DFT results

* AlSc2N3 (C2/m), +0.75% shear strain between [010] and [100]: r²SCAN+rVV10 E_strain 0.264 meV atom⁻¹, shearing stress (τ) 1.088 GPa
* ordered PbSe0.5Te0.5 (P-6m2): LDA formation energy -0.3 eV per atom
* double perovskite Ba2ScTaO6 (Fm-3m): WC (remark: doubtful: it includes the strain energy of another functional's geometry) formation energy -3.3 eV per atom
* YTa2Si2C (P4/mmm): PBEsol+SOC average DOS within approximately ±0.2 eV of the Fermi level 0.464 states/eV per atom